Compound  Case  Method  Remark  Mean initial-state O 1s binding-energy shift (relative to the same atoms without the defect) [eV]
low-density amorphous InGaZnO4 (4.75 g/cm³)  8 O atoms (those within 4 Å of the defect) at an O vacancy (charge +2; the missing O was bonded to 1 In and 1 Ga; nearest metals In at 2.4 Å, Ga at 2.5 Å, In at 3.0 Å, Ga at 3.3 Å and Zn at 3.3 Å)  r2SCAN  not checked against measurements; a learned potential made the glass; includes a lasting rearrangement of the glass; without the cell's charged background, about 0.2 eV higher per unit of positive charge  0.44